First-principles data

Within r²SCAN, a cobalt-for-beryllium substitution in α-BeO is found to have a distance from the Co atom to its nearest neighbour, O (charge -2) of 1.88 Å, a displacement of the Co atom from the lattice site (charge -2) of 0.31 Å, a distance from the Co atom to its nearest neighbour, O (charge -3) of 1.87 Å and a displacement of the Co atom from the lattice site (charge -3) of 0.39 Å. Co on Al's site in MgAl2O4 spinel [Fd-3m] was studied in DD-RSH-CAM (remark: this charge state isn't settled), where its distance from the Co atom to its nearest neighbour, O (charge +2) equals 1.86 Å, its displacement of the Co atom from the lattice site (charge +2) equals 0.19 Å, its distance from the Co atom to its nearest neighbour, O (charge 0) equals 1.97 Å, its displacement of the Co atom from the lattice site (charge 0) equals 0.00 Å, its distance from the Co atom to its nearest neighbour, O (charge -1) equals 2.08 Å and its displacement of the Co atom from the lattice site (charge -1) equals 0.00 Å. A cobalt-for-hafnium substitution in monoclinic HfO$_2$ [P2$_1$/c] was studied in DD-RSH-CAM, where its distance from the Co atom to its nearest neighbour, O (charge +1) equals 1.86 Å, its displacement of the Co atom from the lattice site (charge +1) equals 0.34 Å, its distance from the Co atom to its nearest neighbour, O (charge 0) equals 1.85 Å, its displacement of the Co atom from the lattice site (charge 0) equals 0.34 Å, its distance from the Co atom to its nearest neighbour, O (charge -1) equals 1.88 Å and its displacement of the Co atom from the lattice site (charge -1) equals 0.21 Å. Within DD-RSH-CAM, Co on Ti's site in tetragonal BaTiO3 [P4mm] (remark: the perfect host is probably unstable at 0 K) is found to have a distance from the Co atom to its nearest neighbour, O (charge +3) of 1.75 Å, a displacement of the Co atom from the lattice site (charge +3) of 0.57 Å, a distance from the Co atom to its nearest neighbour, O (charge +2) of 1.86 Å, a displacement of the Co atom from the lattice site (charge +2) of 0.22 Å, a distance from the Co atom to its nearest neighbour, O (charge +1) of 1.89 Å and a displacement of the Co atom from the lattice site (charge +1) of 0.23 Å. Within r²SCAN, a cobalt interstitial defect in tetragonal TiPbO$_3$ is found to have a distance from the Co atom to its nearest neighbour, O (charge +3) of 1.81 Å, a distance from the Co atom to its nearest neighbour, O (charge +2) of 1.83 Å and a distance from the Co atom to its nearest neighbour, O (charge +1) of 1.90 Å. A cobalt-for-zirconium substitution in baddeleyite (ZrO$_2$) was studied in HSE, where its distance from the Co atom to its nearest neighbour, O (charge -2) equals 2.06 Å and its displacement of the Co atom from the lattice site (charge -2) equals 0.10 Å. A cobalt-for-titanium substitution in cubic TiSrO$_3$ was studied in r²SCAN, where its distance from the Co atom to its nearest neighbour, O (charge +2) equals 1.81 Å, its displacement of the Co atom from the lattice site (charge +2) equals 0.00 Å, its distance from the Co atom to its nearest neighbour, O (charge -1) equals 1.94 Å, its displacement of the Co atom from the lattice site (charge -1) equals 0.00 Å, its distance from the Co atom to its nearest neighbour, O (charge -2) equals 2.01 Å and its displacement of the Co atom from the lattice site (charge -2) equals 0.00 Å. Within r²SCAN, a cobalt interstitial defect in beta-Ga$_2$O$_3$ is found to have a distance from the Co atom to its nearest neighbour, O (charge +4) of 1.86 Å, a distance from the Co atom to its nearest neighbour, O (charge +3) of 1.83 Å, a distance from the Co atom to its nearest neighbour, O (charge +2) of 1.82 Å, a distance from the Co atom to its nearest neighbour, O (charge +1) of 1.84 Å and a distance from the Co atom to its nearest neighbour, O (charge 0) of 1.86 Å. Within DD-RSH-CAM, a cobalt interstitial defect in sinoite (Si$_2$ON$_2$) is found to have a distance from the Co atom to its nearest neighbour, O (charge +3) of 2.14 Å, a distance from the Co atom to its nearest neighbour, O (charge +2) of 2.14 Å, a distance from the Co atom to its nearest neighbour, O (charge +1) of 2.19 Å, a distance from the Co atom to its nearest neighbour, N (charge -1) of 2.09 Å, a distance from the Co atom to its nearest neighbour, N (charge -2) of 2.03 Å and a distance from the Co atom to its nearest neighbour, N (charge -3) of 2.14 Å. Within HSE, interstitial Co in MgO [Fm-3m] is found to have a distance from the Co atom to its nearest neighbour, O (charge +3) of 1.74 Å, a distance from the Co atom to its nearest neighbour, O (charge +2) of 1.82 Å, a distance from the Co atom to its nearest neighbour, O (charge +1) of 1.73 Å, a distance from the Co atom to its nearest neighbour, O (charge 0) of 1.79 Å and a distance from the Co atom to its nearest neighbour, O (charge -1) of 1.85 Å. Within r²SCAN, a cobalt interstitial defect in α-Al$_2$O$_3$ (remark: this charge state isn't settled) is found to have a distance from the Co atom to its nearest neighbour, O (charge +3) of 1.88 Å, a distance from the Co atom to its nearest neighbour, O (charge +2) of 1.91 Å, a distance from the Co atom to its nearest neighbour, O (charge -1) of 1.83 Å and a distance from the Co atom to its nearest neighbour, O (charge -3) of 1.96 Å.